Simulation summary

Formula	Case	Functional	Remark	Desorption energy of the gaseous product [eV]
α-cristobalite SiO2(101) with 4.9 single Si-OH groups per nm²	reaction O-Ga(NMe2)2* + H → O-Ga(NMe2)(NMeCH2)* + H2 (hydrogen abstraction by a radical; following O-H* + Ga(NMe2)3 → O-Ga(NMe2)2* + HNMe2; the grafted Ga is bonded to one O and one OH of the surface), surface supercell of 1.63 nm²	r2SCAN+rVV10	not checked against measurements; includes a rearrangement after desorption	-0.09